| Formula | Space group | System | Theory | Result |
|---|---|---|---|---|
| orthorhombic Cs₅Bi₂ | No. 72 | - | r²SCAN | density 4.55 g/cm³; energy above competing phases 39 meV/atom; cohesive energy 1.61 eV/atom; states at Fermi level 1.13 per eV per atom |
| hexagonal CsAlF₄ | No. 189 | (101̄1) face | r2SCAN+rVV10 | surface energy 0.50 J/m2 |
| Hf2CN | R-3m | (10-14) surface | r²SCAN | work function 2.67 eV |
| tetragonal ordered Ge₀.₅Si₀.₅O₂ | No. 82 | - | perturbation theory (r2SCAN) | electronic permittivity, as AMSET was given it 2.4 |